First-principles data

At the r2SCAN+rVV10 level, HfCl4 adsorbed on a full inhibitor layer of 1,3-diisopropylimidazol-2-ylidene (bound by IiPr + H* → C9H17N2*; 0.7 per nm²) on amorphous SiO2 surface bearing 4.1 OH groups per nm² (1.45 nm² cell) (remark: one patch of a glass that a learned potential made; the slab has a lower form) shows a shortest distance from the molecule's Cl to the surface's H of 1.97 Å, a shortest distance from the molecule's Hf to the surface's O of 1.99 Å, a height of the precursor's Hf above the undisturbed layer's top heavy atom of -0.8 Å and a net Bader charge of the adsorbed molecule of -0.14 e.
At the r2SCAN+rVV10 level, GaCl3 adsorbed on a full inhibitor layer of (dimethylamino)trimethylsilane (bound by SiMe3(NMe2) + H* → SiC3H9* + C2H7N; 2.7 per nm²) on amorphous Al2O3 surface bearing 7.2 OH groups per nm² (1.11 nm² cell) (remark: one patch of a glass that a learned potential made; the slab has a lower form) shows a shortest distance from the molecule's Cl to the surface's H of 2.24 Å, a shortest distance from the molecule's Cl to the surface's Al of 2.50 Å, a shortest distance from the molecule's Ga to the surface's O of 1.92 Å, a height of the precursor's Ga above the undisturbed layer's top heavy atom of -1.3 Å and a net Bader charge of the adsorbed molecule of -0.12 e.